Simulation summary

OFR2 run on trigonal Al5CuAgRh (P3m1, trigonal) finished: ΔEf = -0.30 eV atom⁻¹
SG4 run on orthorhombic tin selenide (Pnma, orthorhombic) finished: effective mass of electrons = 0.19 m₀
r²SCAN+D3(BJ) run on cyclododecasulfur (sulfur), +3% biaxial strain parallel to (001) finished: theoretical band-gap energy = 2.47 eV; vs lab value: unstrained S (native sulfur, Fddd): band gap = 2.6 eV (approximate)
r2SCAN run on cubic TaScCa2O6 (Fm-3m, cubic) finished: ΔEf = -3.39 eV atom⁻¹
r2SCAN run on Sn3S4Se2, sheet, +0.75% biaxial strain in its plane finished: CBM depth below vacuum = 5.22 eV
PBEsol+DMFT run on Co4PtCu4 (I4/mmm) finished: maximum dynamically screened moment of a d shell in the paramagnetic state = 1.078 Bohr magnetons, maximum equal-time d-shell moment = 1.671 Bohr magnetons, quasi-particle mass in units of the bare band mass = 2.744
PBEsol run on trigonal VZrN2 (P3m1, trigonal), biaxially strained by +2% in the (0001) plane, cell otherwise fixed finished: density of states within about 0.4 eV of the Fermi energy = 0.651 states/eV per atom, strain energy per atom = 13.56 meV atom⁻¹, mean in-plane stress σ∥ (positive = tensile) = 10.20 GPa
RPA@r²SCAN run on hexagonal Ti3N (P6_322, hexagonal) finished: ΔEf = -0.98 eV atom⁻¹
MACE-MPA-0 (machine-learned potential) run on Pb3SrTa2Se9 (P-3m1) finished: ΔEf = -0.60 eV atom⁻¹
HSE06 run on tetragonal MgLi2GeTe4 (I-4, tetragonal) finished: theoretical Eg^dir = 2.179 eV, hole eff. mass (directional harmonic avg.) = 0.434 m₀
rVV10 run on monoclinic C6H8N2O2 (P2_1/c, monoclinic) finished: effective mass of electrons = 2.50 m₀
WC run on hexagonal AuCu7 (P-6m2, hexagonal) finished: theoretical band-gap energy = 0.00 eV
PBEsol run on tetragonal SnGaAlZnLa (P4mm, tetragonal) finished: average volume per atom = 21.5 A^3/atom
MN15-L run on cubic Rh3IrTi4As4 (P-43m, cubic), at the lattice parameters of Hf4IrRh3As4 finished: hole eff. mass (directional harmonic avg.) = 0.518 m₀
PBEsol run on rhombohedral SnInCu (R-3m, rhombohedral) finished: a = 4.468 Å, cell parameter along the c axis = 21.90 Å, density ρ = 7.815 g/cc, ⟨dNN⟩ = 2.716 Å
MACE-MPA-0 (machine-learned potential) run on tetragonal SnCd4Te5 (I4/mmm, tetragonal) finished: elastic stiffness c44 = 16.27 GPa, ν (Hill average) = 0.301, polycrystalline P-wave velocity = 3.154 km/s, vt (polycrystal) = 1.681 km/s, ΘD (elastic) = 180.7 K
HSE06 run on tetragonal LiYO2 (I41/amd) finished: theoretical Eg^dir = 6.011 eV
r2SCAN run on orthorhombic SnPb3S4 (Pmn2_1, orthorhombic) finished: average volume per atom = 26.7 A^3/atom
optB88-vdW run on hexagonal ZnMgGe (P6_3/mmc, hexagonal) finished: ΔEf = -0.06 eV atom⁻¹
PBEsol run on orthorhombic NiPtFe4 (Cmmm, orthorhombic), +1.6% biaxial strain parallel to (001) finished: longest Ni bond length in the first coordination shell = 2.629 Å, out-of-plane strain normal to (001) = -2.558 %
optB88-vdW run on CsRhS2 (R3m) finished: lowest q = 0 optical phonon frequency ν_opt (minus sign if imaginary) = 73.58 cm^-1
r2SCAN run on tetragonal Al2Nb3 (P4/mbm, tetragonal), at 10 gigapascals finished: optical reflectance for 589 nm light = 50.76 %, index of refraction n for 589 nm light = 3.679, k (589 nm) = 2.827, index of refraction n for 193 nm light = 1.356, k (193 nm) = 1.927
MACE-MPA-0 (machine-learned potential) run on orthorhombic AlMnLa (Imma, orthorhombic) finished: bulk elastic modulus = 69 GPa
rVV10 run on triclinic C18H10Cl2O2S2 (P-1, triclinic), at 3 gigapascals (remark: doubtful) finished: effective mass of electrons = 4.42 m₀